Simulation summary

Task: estimate the RPBE on r2SCAN geometries result for Bi migration by the vacancy mechanism in ZrSi2 (space group Cmcm) (on Si's site, paired with a vacancy of Si, axes c < a < b, rich limits set by the pure elements or spontaneous vacancies, ignoring other compounds) (remark: the same calculation in r2SCAN missed its lab check; diffusion in real samples may be far faster).
Answer: Ea for diffusion, equilibrium cv, Zr-rich 0.55 eV and Ea for diffusion, equilibrium cv, Si-rich 1.38 eV

Q: What does HSE06 on r2SCAN geometries give for an O atom (bonded to 1 In and 3 Ga; 2.95 Å from the defect) at an O vacancy holding two H (charge +2; as one H on metal and a hydroxyl; the missing O was bonded to 1 In, 2 Ga and 1 Zn; nearest metals Ga at 1.8 Å, Ga at 2.3 Å, In at 2.4 Å, Zn at 2.8 Å and Ga at 3.4 Å) in In-Ga-Zn oxide (amorphous, 2:3:1 metal atomic ratio) (remark: such values missed their lab check; a learned potential made the glass)?
A: The ¹⁷O quadrupole coupling constant (C_Q) is 3.08 MHz.

Task: estimate the binary-encounter-Bethe (BEB) theory on G0W0 levels//ωB97X-D3(BJ) result for gaseous Ru(CO)3(CNMe) (name: tricarbonyl(methyl isocyanide)ruthenium) (remark: not checked against measurements).
Answer: maximum total electron-impact ionization cross section 23.0 Å² and peak position of the electron-impact ionization cross section 82 eV

Task: estimate the r2SCAN on r2SCAN+rVV10 geometries result for a C atom (bonded to 4 Cl) of intact adsorbed CCl4 on bare Cu(111) (coverage 1.14 per nm²) (remark: at best metastable, as a reacted form is lower).
Answer: Bader charge on C in the ground state 0.49 e, final-state partial charge on C from Bader analysis, including the charge of the core hole -0.19 e and increase in the adsorbate's Bader electron population with the core hole (an overestimate of the charge transfer) 1.20